Computed values

* Ag6TeO8 (R-3), neutral H interstitial, 30-atom cell: SOGGA density of states within about 0.4 eV of the Fermi energy 0.348 states/eV per atom
* TiTaNbIr (F-43m): PBEsol density of states within about 0.4 eV of the Fermi energy 0.777 states/eV per atom
* Mg3Zn2Sn (P4/mmm), neutral Zn-on-Sn antisite, 54-atom cell: vdW-DF3-opt1 density of states within about 0.4 eV of the Fermi energy 0.360 states/eV per atom
* Ba4In2O (I41/amd), Bi_In defect, 1 in 8: PBEsol density of states within about 0.4 eV of the Fermi energy 0.458 states/eV per atom
* Ba3MgAg2 (P4/mmm): HSEsol density of states within about 0.4 eV of the Fermi energy 0.779 states/eV per atom
* Mo3Re2S10 (Cm), neutral Re vacancy (site 2 of 2), 30-atom cell: r²SCAN-L (remark: doubtful: the average over energy may be far from the value at the Fermi level itself, and can even change the other way) density of states within about 0.4 eV of the Fermi energy 0.310 states/eV per atom
* Ag2Al (Cm), neutral V_Ag defect (site 1 of 4), 36-atom cell: r²SCAN density of states within about 0.4 eV of the Fermi energy 0.268 states/eV per atom
* Co5Ni3Ag2 (P3m1), Rh_Co defect (site 5 of 5), 20% Rh: PBEsol density of states within about 0.4 eV of the Fermi energy 1.133 states/eV per atom, near-EF spin polarization -55.17 %, total spin magnetic moment of the cell 9.47 Bohr magnetons, largest on-site spin moment 1.858 Bohr magnetons
* ScInAl (P-6m2): r²SCAN density of states within about 0.4 eV of the Fermi energy 0.410 states/eV per atom
* NiAs-type AlP, Ge_Al defect, 1 in 36: HSE06 (remark: doubtful) density of states within about 0.4 eV of the Fermi energy 0.145 states/eV per atom
* Ti2ZnSb3 (P-4m2): LDA density of states within about 0.4 eV of the Fermi energy 0.660 states/eV per atom
* Pd3InAs (P1), Ge substituting for In (site 1 of 2), 1 in 6: HSE06 density of states within about 0.4 eV of the Fermi energy 0.295 states/eV per atom
* TaMoN (P4/nmm), As substituting for N, 6.25% As: PBEsol density of states within about 0.4 eV of the Fermi energy 0.288 states/eV per atom
* Ir3NiSi2 (P-4m2): AM05 density of states within about 0.4 eV of the Fermi energy 0.641 states/eV per atom
* ZrTiW2Si8 (C222), neutral V_Si defect (next to 9 Si, 1 Ti, 2 W and 2 Zr), 24-atom cell: OFR2 density of states within about 0.4 eV of the Fermi energy 0.327 states/eV per atom
* Re3SnS4Te4 (R3m), Bi_Te defect (next to 2 Re and 1 Sn), 1 in 16: r²SCAN density of states within about 0.4 eV of the Fermi energy 0.406 states/eV per atom
* D022 VPt3 (I4/mmm), Ir_V defect, 12.5% Ir: GAM density of states within about 0.4 eV of the Fermi energy 1.013 states/eV per atom, near-EF spin polarization 28.05 %, total spin magnetic moment of the cell 4.707 Bohr magnetons, largest on-site spin moment 1.301 Bohr magnetons
* NbMo6 (R-3), neutral Nb vacancy, 35-atom cell: PBEsol density of states within about 0.4 eV of the Fermi energy 0.637 states/eV per atom
* Sc4Rh2AuCu (R-3m), Pd_Cu defect, 1 in 4: PBEsol density of states within about 0.4 eV of the Fermi energy 0.631 states/eV per atom
* ScCuIn (P63/mmc), Y_Sc defect, 1 in 12: PBEsol density of states within about 0.4 eV of the Fermi energy 0.696 states/eV per atom
* C14 TaCo2 (P63/mmc), Hf_Co defect (site 1 of 2), 1 in 24: r²SCAN density of states within about 0.4 eV of the Fermi energy 1.198 states/eV per atom, near-EF spin polarization -17.50 %, largest on-site spin moment 1.738 Bohr magnetons
* RhPd2Cu9 (P4/mmm): vdW-DF2 density of states within about 0.4 eV of the Fermi energy 0.550 states/eV per atom
* MgPtAs (F-43m), neutral V_Mg defect, 48-atom cell: r²SCAN density of states within about 0.4 eV of the Fermi energy 0.401 states/eV per atom
* FeGe2 (I4/mcm), Sn substituting for Fe, 1 in 8: PBEsol density of states within about 0.4 eV of the Fermi energy 0.583 states/eV per atom, near-EF spin polarization -15.82 %, total spin magnetic moment of the cell 4.968 Bohr magnetons, largest on-site spin moment 1.599 Bohr magnetons
* SrLa4Mg (P4/mmm): r²SCAN density of states within about 0.4 eV of the Fermi energy 1.303 states/eV per atom
* AuCuSi (F-43m): PBEsol (remark: doubtful) density of states within about 0.4 eV of the Fermi energy 0.388 states/eV per atom
* YIrGe (Pnma): OFR2 density of states within about 0.4 eV of the Fermi energy 0.409 states/eV per atom
* Ba4PdAg3 (Pmm2), Pt_Pd defect, 1 in 4: TM density of states within about 0.4 eV of the Fermi energy 0.714 states/eV per atom
* rutile RuO2, P_Ru defect, 6.25% P: r²SCAN density of states within about 0.4 eV of the Fermi energy 0.560 states/eV per atom
* V2CoAl (I4/mmm): EV93 density of states within about 0.4 eV of the Fermi energy 0.859 states/eV per atom, near-EF spin polarization 2.44 %, largest on-site spin moment 0.481 Bohr magnetons
* B2 PdAl, Li_Al defect, 1 in 16: PBEsol density of states within about 0.4 eV of the Fermi energy 0.325 states/eV per atom
* MnNiSn4 (I422): revTPSS density of states within about 0.4 eV of the Fermi energy 0.604 states/eV per atom, near-EF spin polarization -20.84 %, largest on-site spin moment 2.933 Bohr magnetons